Calculated properties

[a mean-field microkinetic model on r2SCAN+rVV10//rev-vdW-DF2 (worse than guessing on published processes)] Rh growth on Rh(111) by thermal ALD with (1,3-cyclohexadiene)(ethylcyclopentadienyl)rhodium followed by CH3CH(CH3)OH, doses: 10 Pa for 2 s then 100 Pa for 10 s, with 5 s purges, chd: 1,3-cyclohexadiene (remark: this model missed its lab check; the model has no sink for the precursor's carbon, so any that stays limits growth; the slab's lower magnetic state isn't used; no growth of Rh, with solid C favoured; that may be false, as this functional puts deposition too far uphill): net Rh loading per cycle at T = 100 °C = 0.00 atoms/nm², net Rh loading per cycle at T = 200 °C = 0.00 atoms/nm², net Rh loading per cycle at T = 300 °C = 0.00 atoms/nm², net Rh loading per cycle at T = 400 °C = 0.00 atoms/nm²